First-principles data

Compound, Symmetry, Functional, Remark, Result
VMoTe4, P-6m2, PBE, doubtful: it includes the strain energy of another functional's geometry, formation energy per atom -0.27 eV per atom
rhombohedral SrGa2ZrO6, R32, PBEsol, -, direction-averaged hole mass mh (harmonic mean) 2.117 m₀